HSE predicts that an As DB (backed by 2 Ga) near the Al<sub>2</sub>O<sub>3</sub>/GaAs(001) interface (As-terminated GaAs) (0.7 Å into the GaAs from interface 1, the upper As-terminated (001) face of GaAs against Al2O3) (remark: one site in one model; a metastable level; this method failed its lab check on Si and SiC) has an ε<sub>vert</sub>(0→-1) − E<sub>VBM</sub>(GaAs) of 1.26 eV, a relaxation energy after the vertical transition from charge 0 to -1 of 0.60 eV, an ε<sub>vert</sub>(-1→0) − E<sub>VBM</sub>(GaAs) of 0.01 eV, a relaxation energy after the vertical transition from charge -1 to 0 of 0.65 eV and a ΔQ between the relaxed geometries of charge states 0 and -1 of 6.8 amu^½ Å.